rhombohedral RbYO$_{2}$ (No. 166) was studied in r2SCAN shifted to the HSE06 gap, where its static refractive index n(0) equals 1.82, its high-frequency dielectric constant equals 3.31, its RI at 589 nm equals 1.85, its long-wavelength refractive-index anisotropy equals 0.057, its double refraction for 589 nm light equals 0.060 and its Abbe number V$_{d}$ equals 42.
Within r2SCAN+rVV10 shifted to the HSE06 gap, C16H14N2O4Zn (P-1) is found to have a static refractive index n(0) of 1.68, a high-frequency dielectric constant of 2.81, a RI at 589 nm of 1.71, a long-wavelength refractive-index anisotropy of 0.202, a double refraction for 589 nm light of 0.222 and an Abbe number V$_{d}$ of 31.
Within r2SCAN+U shifted to the HSE06 gap, triclinic SrCr$_{2}$(P$_{2}$O$_{7}$)$_{2}$ (No. 2) is found to have a static refractive index n(0) of 1.70, a high-frequency dielectric constant of 2.89, a RI at 589 nm of 1.72, a long-wavelength refractive-index anisotropy of 0.024, a double refraction for 589 nm light of 0.028 and an Abbe number V$_{d}$ of 54.
C12H14Cl2N2Zn (C2/c) was studied in r2SCAN+rVV10 shifted to the HSE06 gap, where its static refractive index n(0) equals 1.75, its high-frequency dielectric constant equals 3.08, its RI at 589 nm equals 1.79, its long-wavelength refractive-index anisotropy equals 0.150, its double refraction for 589 nm light equals 0.167 and its Abbe number V$_{d}$ equals 27.
trigonal Ag$_{2}$PdF$_{6}$ (No. 162) was studied in r2SCAN shifted to the HSE06 gap, where its static refractive index n(0) equals 2.45, its high-frequency dielectric constant equals 6.02, its RI at 589 nm equals 3.37, its long-wavelength refractive-index anisotropy equals 0.105, its double refraction for 589 nm light equals 0.250 and its photon energy hν at the 1 per micron onset of direct absorption equals 2.31 eV.
Within r2SCAN shifted to the HSE06 gap, trigonal BaGeMoO$_{6}$ (No. 149) is found to have a static refractive index n(0) of 2.06, a high-frequency dielectric constant of 4.25, a RI at 589 nm of 2.14, a long-wavelength refractive-index anisotropy of 0.089, a double refraction for 589 nm light of 0.104 and an Abbe number V$_{d}$ of 18.
Within r2SCAN+rVV10 shifted to the HSE06 gap, triclinic C$_{8}$H$_{7}$N$_{3}$O$_{2}$ (No. 2) is found to have a static refractive index n(0) of 1.81, a high-frequency dielectric constant of 3.26, a RI at 589 nm of 1.88, a long-wavelength refractive-index anisotropy of 0.580, a double refraction for 589 nm light of 0.696 and an Abbe number V$_{d}$ of 14.
Within r2SCAN+rVV10 shifted to the HSE06 gap, monoclinic AgMgInSe$_{3}$ (No. 8) is found to have a static refractive index n(0) of 2.47, a high-frequency dielectric constant of 6.12, a RI at 589 nm of 2.71, a long-wavelength refractive-index anisotropy of 0.035, a double refraction for 589 nm light of 0.171 and a photon energy hν at the 1 per micron onset of direct absorption of 1.39 eV.
CuSeO4·5H2O (P-1) was studied in r2SCAN+rVV10 shifted to the HSE06 gap, where its static refractive index n(0) equals 1.55, its high-frequency dielectric constant equals 2.41, its RI at 589 nm equals 1.56, its long-wavelength refractive-index anisotropy equals 0.017, its double refraction for 589 nm light equals 0.018 and its Abbe number V$_{d}$ equals 74. In the lab, CuSeO4·5H2O (P-1) shows a refractive index of 1.565 (triclinic, at 589 nm).
monoclinic V$_{2}$O$_{2}$F$_{3}$ (No. 9) was studied in r2SCAN+U shifted to the HSE06 gap, where its static refractive index n(0) equals 2.22, its high-frequency dielectric constant equals 4.93, its RI at 589 nm equals 3.15, its long-wavelength refractive-index anisotropy equals 0.688, its double refraction for 589 nm light equals 1.997 and its photon energy hν at the 1 per micron onset of direct absorption equals 2.12 eV.
WMnO₃Cl₂ (No. 63) was studied in r2SCAN+U shifted to the HSE06 gap, where its static refractive index n(0) equals 2.00, its high-frequency dielectric constant equals 3.99, its RI at 589 nm equals 2.06, its long-wavelength refractive-index anisotropy equals 0.111, its double refraction for 589 nm light equals 0.129 and its Abbe number V$_{d}$ equals 21.
Within r2SCAN+U+rVV10 shifted to the HSE06 gap, Co3TeI7 (P1) is found to have a static refractive index n(0) of 2.75, a high-frequency dielectric constant of 7.58, a RI at 589 nm of 2.47, a long-wavelength refractive-index anisotropy of 0.590, a double refraction for 589 nm light of 0.243 and a photon energy hν at the 1 per micron onset of direct absorption of 0.67 eV.